Calculated properties

1. CMo (P-6m2), F trapped at a vacancy of Mo: r²SCAN+rVV10 on rescaled r²SCAN geometries (remark: not checked against measurements) log₁₀ cv for 50% F trapping at 100 °C (cv in vacancies per host atom) -55.1, log₁₀ cv for 50% F trapping at 400 °C (cv in vacancies per host atom) -30.9, log₁₀ cv for 50% F trapping at 800 °C (cv in vacancies per host atom) -19.7
2. amorphous mixed oxide of indium, gallium and zinc in the atomic proportions 3:2:1, Ga atom (bonded to 4 O; to 5 O without the defect; 3.77 Å from the defect) at interstitial H (charge -1; as H on metal; nearest metals Zn at 1.7 Å, In at 2.0 Å, Ga at 3.0 Å, In at 3.3 Å and Zn at 3.4 Å): r2SCAN (remark: such values missed their lab check; a learned potential made the glass; usually not the lowest form at this charge; includes a lasting rearrangement of the glass) C_Q(⁷¹Ga) 14.0 MHz, quadrupole asymmetry parameter η 0.88
3. an adlayer of MeCp on Rh(100), 1.16 nm² cell: rev-vdW-DF2 WF at 0.9 per nm² 4.54 eV, layer-averaged Bader charge of the adsorbates at a surface density of 0.9 nm⁻² -0.16 e, WF at 1.7 per nm² 4.02 eV, layer-averaged Bader charge of the adsorbates at a surface density of 1.7 nm⁻² -0.24 e, WF at 2.6 per nm² 3.79 eV, layer-averaged Bader charge of the adsorbates at a surface density of 2.6 nm⁻² -0.30 e
4. β-Si3N4(0001) with 6.0 × 10¹⁴ OH/cm² and 6.0 × 10¹⁴ NH/cm², etch step (*N)2(*NH)Si(OH) + HF(g) + NH3(g) → (*N)(*NH)SiF(OH) + *NH + NH3(g) (HF breaking the Si-N back bond (to *N), with NH3 as the proton's relay), 1.50 nm² cell: HSE06-D3(BJ)//r²SCAN+rVV10 (remark: r2SCAN+rVV10 missed its lab check on barriers; a higher saddle may lie on the way; the saddle covers only a later part of the step; the saddle covers only part of the step; the surface is metastable, as it has a lower form) reverse activation energy relative to the adsorbed products 0.43 eV
5. non-crystalline InGaZnO4 carrying 6.9 OH per nm² of surface, Al atom (in C3H7AlO; bonded to O, and to 3 O of the surface) of the adsorbed product of the step O-H* + O-AlMe(OiPr)* → (O)2Al(OiPr)* + CH4 (earlier: AlMe2(OiPr) monomer binds at O-H and loses Me as CH4), coverage 0.86 per nm²: PBEsol ΔSCF on r²SCAN+rVV10 geometries (remark: its lab check passed, but had no case like this; one small patch, and a learned potential made the glass; the surface is metastable, as it has a lower form; its calibration, in a metal, may not carry over; the product may have lower forms) Al 2p3/2 core-level binding energy (CLBE, from the surface's pre-adsorption vacuum level, aligned to one measured peak) 78.79 eV
6. TiSi (Pnma), Ni on Si's site: r2SCAN (remark: not checked against measurements) Ni impurity formation energy, referenced to bulk Ni and bulk Si 0.88 eV
7. O-site N near the a-Al2O3/a-InGaZnO4 interface, 2.7 Å into the amorphous InGaZnO4 from interface 2: HSE06 (remark: one site in one model; shallow levels aren't counted; the defect moves or rebonds away from this site; includes a wider rearrangement of the stack; a more oxidized form may be more stable) q(EF = E_VBM), a-InGaZnO4 5 e
8. zinc-blende GaP (F-43m), substitutional rhodium impurity at the gallium site: DD-RSH-CAM zero-phonon transition energy for hole capture by the q = -1 defect 1.29 eV, E_rel (h⁺ capture at q = -1) 0.25 eV, ⟨ħω⟩ (h⁺ capture, initial q = -1) 30 meV, lower bound on the electron–phonon coupling strength (Huang–Rhys S) for hole capture at defect charge -1 8.4, classical hole capture barrier (q = -1) 1.09 eV, emission maximum assuming radiative hole capture by a center of charge -1 1.04 eV
9. HF2⁻ + NH4⁺ cleavage of the B-O bond, borosilicate glass cluster model B(OH)F-OSi(OH)3, in water, 3 further explicit waters, etchant at 1 mol/L, its parts already together, an alternative to the lowest path found, associative path: ωB97M-V/C-PCM//B3LYP-D4 (remark: this method missed its lab check) largest free energy barrier at 25 °C measured from the reactants or any preceding minimum 48.5 kJ/mol
10. hydroxylated m-HfO2(-111) with 2.3 terminal and 2.3 bridging OH groups per nm², band of the rock of CH3 bonded to In (the higher in wavenumber of 2 such; 2 modes per cell) at the reacting site after the step O-H* + InMe3 → O-InMe2* + CH4, 1.3 nm² cell: r²SCAN+rVV10 (remark: not checked against measurements; noisy force constants; the product may have lower forms) infrared band strength per cell for out-of-plane polarisation 36 km/mol
11. HfO2 (polar orthorhombic, No. 29) doped with Gd on 12.5% of cation sites and F on 6.25% of anion sites, stress-free, one quasi-random Hf28Gd4O60F4 cell, uniform polarization reversal through the tetragonal structure: HSE06 on r²SCAN+rVV10 geometries (remark: 4f levels left out) calculated energy band gap (at the transition state) 6.25 eV
12. the product complex of the gas-phase abstraction Si(OCH3)4 + F → Si(OCH2)(OCH3)3 + HF, doublet: ωB97M-V//ωB97X-D3(BJ) (remark: not checked against measurements) enthalpy change from the free reactants at 298 K -191.3 kJ/mol
13. otherwise H-covered Si(001)-2×1 with unrebonded SB steps, reaction Ga(CH3)3(g) → Ga(CH3)2* + CH3* (dissociative adsorption) at two neighbouring atoms of a step's edge (bare Si and bare Si), 4.73 nm² cell: RPBE//r²SCAN+rVV10 (remark: not checked against measurements) reaction energy from separated reactants to product -1.76 eV
14. [Hg(C2H7NO)2]²⁺(aq), roughly seesaw, singlet, ligand bound by 2 alcohol OH and 2 amine N, protonated at coordinated alcohol O ×2; ligand, in any protonation state: ethanolamine: ωB97M-V/SMD//B3LYP-D4 with no outer waters highest occupied MO energy -10.878 eV, lowest unoccupied molecular orbital (LUMO) energy (state may be diffuse) 0.145 eV, solvation free energy (continuum model) -840.4 kJ/mol, dipole moment in the center-of-mass frame 3.52 D
15. bilayer of GaSe-type Ga2SSe (Se-Ga-Ga-S from the bottom) on HfS2 sliding from AbC AbbA to AbC BccB stacking, sites lettered from the bottom, anions in capitals, strained to a common lattice: r²SCAN+rVV10 (remark: not checked against measurements; the shear stress is rough) peak interlayer shear stress (out of AbC AbbA stacking) 334 MPa
16. gaseous TiCp(OMe)2, name: (cyclopentadienyl)dimethoxotitanium: G0W0@ωB97X-D3(BJ)//ωB97X-D3(BJ) (remark: not checked against measurements) vertical ionization energy from occupied level 19 (counted from the HOMO, degenerate levels as one) 27.1 eV, vertical ionization energy from occupied level 20 (counted from the HOMO, degenerate levels as one) 29.7 eV
17. amorphous Ga-Zn oxide (Ga:Zn = 1:2), H atom (neighbours Ga at 1.58 Å (which has 3 O), Zn at 1.89 Å (3 O); nearest O at 2.60 and 2.63 Å) at an O vacancy holding one H (charge -1; as H on metal; the missing O was bonded to 2 Ga and 1 Zn; nearest metals Zn at 1.8 Å, Ga at 1.9 Å, Ga at 2.1 Å, Zn at 2.7 Å and Ga at 3.4 Å): LAK on r²SCAN geometries (remark: such values missed their lab check, which had only other elements; a learned potential made the glass; metals trap two of the electrons, and in HSE06 such forms are almost never as stable as charge +1) ²H quadrupolar coupling constant (C_Q) 0.079 MHz, quadrupole asymmetry parameter η 0.19
18. a single Ta adatom on Co(0001) under 3% of biaxial tension: RPBE distance to the closest Co atom at the transition state for the easiest surface hop 2.26 Å, hTS of the easiest hop (zero at the clean surface's outermost atom) 1.70 Å, q_Bader at the saddle point of the easiest hop 0.65 e, absolute Hirshfeld spin moment of the adatom at the saddle point of the easiest hop 0.88 μB
19. F-terminated β-Ga2O3(010) (11.6 F/nm²), ligand transfer F* + B(NMe2)3 → NMe2* + BF(NMe2)2, which hands NMe2 to a top Ga atom (originally bonded to 3 F and 2 O), 1.37 nm² cell: rev-vdW-DF2//r²SCAN+rVV10 (remark: not checked against measurements; the surface is metastable, as it has a lower form) adsorption energy of the reactant in the initial state, negative when bound -1.05 eV, ΔE_rxn (separated reactants → separated products) -1.16 eV, energy of the adsorbed product state with respect to the separated reactants -1.62 eV, product desorption energy 0.46 eV
20. GeS2 glass, reaction S-S + HBr → S-Br + H-S of one molecule with one S-S bond, at one 2.06 Å bond picked as typical, with the attacked S bonded to 2 S, and the leaving S to 1 S and 1 Ge at an angle of 96° to the bond: r²SCAN+rVV10 (remark: not checked against measurements; a learned potential made the glass) pre-reaction complex (PRC) formation energy from the free gas molecule and the empty glass host -0.10 eV
21. initially bare amorphous Al2O3, after replacing 2.7 O per nm² by 2 Br each, reaction O(surface) + Br2(g) → 2 Br(surface) + 1/2 O2(g), 1.11 nm² cell: r²SCAN+rVV10 (remark: not checked against measurements; a rebuilt layer, which a real surface needn't reach; one patch of a glass that a learned potential made) average ΔE of reaction over the coverage range from zero to the present coverage -0.01 eV
22. pristine Ru(0001), C atom (bonded to 3 H and C; one of 2 alike) of intact adsorbed HNEt2, coverage 0.99 per nm²: RPBE ΔSCF on r²SCAN+rVV10 geometries (remark: its lab check passed, but had no case like this) C 1s core-level binding energy relative to EF (calibrated against one experimental peak) 284.71 eV
23. 4H-CSi, hydrogen-beryllium pair (H(i)–Be(Si)), 4H polytype, charge -1, on the Si site with 4 C at 1.89 to 1.90 Å, atom: C with 1 H at 1.08 Å and 3 Si at 1.86 Å, 1.1 Å from the defect: PBEsol ΔSCF on r²SCAN geometries (remark: such values missed their lab check; it made C-H's shift too negative) C 1s core-level shift relative to the same site in the perfect crystal -0.29 eV, C 1s core-level shift with respect to the site-averaged pristine bulk value -0.32 eV
24. polar Pca2₁ phase of HfO2 with 6.25 cat.% Sr and 6.25 cat.% W, stress-free, one quasi-random Hf28Sr2W2O64 cell: PBEsol (remark: not checked against measurements) cell parameter a 5.245 Å, lattice parameter b 5.050 Å, cell parameter c 5.074 Å